First-principles data

Compound  Symmetry  Case  Functional  Result  experiment
V2ZrO6  Aea2  -  r2SCAN+U  density ρ 5.23 g/cc; ΔE vs. competing phases 14 meV atom⁻¹  -
MnW  Pm-3m  -  r2SCAN  density ρ 14.29 g/cc; cohesive energy 5.33 eV atom⁻¹; Fermi-level density of states 0.883 per eV per atom  -
Fe6Mn2Zr  I41/amd  -  r2SCAN  density ρ 7.29 g/cc; ΔE vs. competing phases 77 meV atom⁻¹; cohesive energy 4.46 eV atom⁻¹; Fermi-level density of states 0.99 per eV per atom  -
AgTiVO5  P21/c  -  r2SCAN  density ρ 4.68 g/cc; ΔE vs. competing phases 23 meV atom⁻¹; cohesive energy 5.69 eV atom⁻¹  -
Sc4ZrO2N4  C2/m  -  r2SCAN  density ρ 4.37 g/cc; cohesive energy 6.69 eV atom⁻¹  -
GeTeSe  C2/m  -  r2SCAN+rVV10  density ρ 4.78 g/cc; cohesive energy 3.21 eV atom⁻¹  GeTeSe (α): density 5.6 g/cm³
Mn2Gd2O7  Imma  -  r2SCAN+U  density ρ 7.13 g/cc; ΔE vs. competing phases 53 meV atom⁻¹  -
AlPO4  P32  -  r2SCAN  density ρ 2.51 g/cc; ΔE vs. competing phases 229 meV atom⁻¹; cohesive energy 5.69 eV atom⁻¹  AlPO4 (berlinite (trigonal), P3121): density 2.62 g/cm³ (from lattice parameters)
AgPd5Ni3  Cmmm  -  r2SCAN  density ρ 10.91 g/cc; ΔE vs. competing phases 26 meV atom⁻¹; cohesive energy 4.15 eV atom⁻¹; Fermi-level density of states 0.75 per eV per atom  -
NiYLaS5  P21/m  -  r2SCAN+rVV10  density ρ 4.55 g/cc; ΔE vs. competing phases 193 meV atom⁻¹; cohesive energy 5.15 eV atom⁻¹  -
V6Sr5O18  Cmmm  -  r2SCAN  density ρ 5.19 g/cc; ΔE vs. competing phases 67 meV atom⁻¹; cohesive energy 5.98 eV atom⁻¹; Fermi-level density of states 0.19 per eV per atom  -
NbScN2  P63/mmc  -  r2SCAN  density ρ 6.38 g/cc; ΔE vs. competing phases -107 meV atom⁻¹; cohesive energy 6.88 eV atom⁻¹  -
Cu2Eu3Se4  C2/m  -  r2SCAN  density ρ 6.92 g/cc; ΔE vs. competing phases 63 meV atom⁻¹; cohesive energy 4.29 eV atom⁻¹; Fermi-level density of states 0.12 per eV per atom  -
TaMn2Si  Fm-3m  -  r2SCAN  density ρ 10.69 g/cc; ΔE vs. competing phases 171 meV atom⁻¹; cohesive energy 5.04 eV atom⁻¹; Fermi-level density of states 0.67 per eV per atom  -
AuV2Ge  Pmmn  -  r2SCAN  density ρ 10.13 g/cc; ΔE vs. competing phases 174 meV atom⁻¹; cohesive energy 4.31 eV atom⁻¹; Fermi-level density of states 0.77 per eV per atom  -
Zr5C4Sb  P63/mmc  -  r2SCAN  density ρ 6.94 g/cc; ΔE vs. competing phases 3 meV atom⁻¹; cohesive energy 7.11 eV atom⁻¹; Fermi-level density of states 0.19 per eV per atom  -
CrV3Zr4As4  Pm  -  r2SCAN  density ρ 7.17 g/cc; cohesive energy 5.23 eV atom⁻¹; Fermi-level density of states 0.246 per eV per atom  -
Hg5Pd6Ni  P4/mmm  -  r2SCAN  density ρ 14.04 g/cc; ΔE vs. competing phases 33 meV atom⁻¹; cohesive energy 2.81 eV atom⁻¹; Fermi-level density of states 0.32 per eV per atom  -
Sc2LiO3  Cmcm  -  r2SCAN  density ρ 3.92 g/cc; ΔE vs. competing phases 24 meV atom⁻¹; cohesive energy 6.24 eV atom⁻¹; Fermi-level density of states 0.17 per eV per atom  -
CdAuCuO  Pc  -  r2SCAN  density ρ 11.61 g/cc; ΔE vs. competing phases 27 meV atom⁻¹; cohesive energy 3.44 eV atom⁻¹; Fermi-level density of states 0.17 per eV per atom  -
HfO(CO3)  P21/c  no spin  r2SCAN+rVV10  density ρ 6.25 g/cc; cohesive energy 6.87 eV atom⁻¹  -
WMo2C3  P-62m  -  r2SCAN  density ρ 10.99 g/cc; ΔE vs. competing phases 1 meV atom⁻¹; cohesive energy 7.18 eV atom⁻¹; Fermi-level density of states 0.18 per eV per atom  -
ordered LiMg0.5Zn0.5P  P-4m2  -  LAK  density ρ 2.71 g/cc; ΔE vs. competing phases 13 meV atom⁻¹  -
Mo2O3  P4/mbm  -  r2SCAN  density ρ 5.95 g/cc; ΔE vs. competing phases 131 meV atom⁻¹; cohesive energy 5.72 eV atom⁻¹; Fermi-level density of states 0.16 per eV per atom  -